DFT results

Zn3CdGa2N2O4 (#1), +1.5% uniaxial strain along [100]
functional: r2SCAN meta-GGA
maximum first-shell bond length around nitrogen: 2.180 Å
average Poisson strain: -0.420 %